First-principles data

## amorphous Si36In9As6Se49
DFT-r2SCAN results
remark: a learned potential made the glass
ε(0): 11.2

## non-crystalline SiO0.478N1.015
DFT-r2SCAN results
remark: a learned potential made the glass
ε(0): 6.85

## non-crystalline 90.5Ta2O5-9.5GeO2 (mol%)
DFT-r2SCAN results
remark: a learned potential made the glass
ε(0): 18.5

## amorphous Ge26Se50Te24
DFT-r2SCAN results
remark: a learned potential made the glass
ε(0): 10.6

## non-crystalline 66ZnO-30.9SiO2-3.1In2O3 (mol%)
DFT-r2SCAN results
remark: a learned potential made the glass
ε(0): 9.27

## non-crystalline 75ZnO-20WO3-5MgO (mol%)
DFT-r2SCAN results
remark: a learned potential made the glass
ε(0): 13.0

## non-crystalline Al0.54Si0.46O0.709N0.681
DFT-r2SCAN results
remark: a learned potential made the glass
ε(0): 7.89

## non-crystalline 59.3HfO2-34.9TiO2-5.8La2O3 (mol%)
DFT-r2SCAN results
remark: a learned potential made the glass
ε(0): 22.3

## non-crystalline Ge16S50Te34
DFT-r2SCAN results
remark: a learned potential made the glass
ε(0): 13.3

## amorphous Ta50Ti35Pb15 oxide
DFT-r2SCAN results
remark: a learned potential made the glass
ε(0): 23.6

## non-crystalline 21.2Ga2O3-36.4SiO2-24.2WO3-18.2SnO2 (mol%)
DFT-r2SCAN results
remark: a learned potential made the glass
ε(0): 8.54

## amorphous Sb28Si14Se58
DFT-r2SCAN results
remark: a learned potential made the glass
ε(0): 15.7

## non-crystalline Sn15Se85
DFT-r2SCAN results
remark: a learned potential made the glass
ε(0): 9.16

## non-crystalline 70.1SiO2-19.5Li2O-10.4Al2O3 (mol%)
DFT-r2SCAN results
remark: a learned potential made the glass
ε(0): 5.28

## amorphous H32N31Si30B7 at 2.419 g/cm³
DFT-r2SCAN results
remark: a learned potential made the glass
ε(0): 7.34

## amorphous Ge40Se55Te5
DFT-r2SCAN results
remark: a learned potential made the glass
ε(0): 13.8